a-In-Zn-O (cation ratio In:Zn = 2:1), In atom (bonded to 6 O; 2.69 Å from the defect) at interstitial H (charge +1; as a hydroxyl; nearest metals In at 2.6 Å, In at 2.7 Å, In at 2.8 Å, In at 2.9 Å and In at 3.0 Å) | LAK on r2SCAN geometries (remark: such values missed their lab check, which had only other elements; a learned potential made the glass) | nuclear quadrupole interaction constant C_Q(¹¹⁵In): 136 MHz
Mg3Pt in #185, r2SCAN structure | r²SCAN | resistivity–mean free path product for transport along a, constant-λ approximation: 14.7 ×10⁻¹⁶ Ω m² | c-axis ρ₀λ figure of merit in the constant-mean-free-path approximation: 13.4 ×10⁻¹⁶ Ω m² | resistivity times electron mean free path (same λ for all states, from the directional mean of the conductivity): 14.2 ×10⁻¹⁶ Ω m²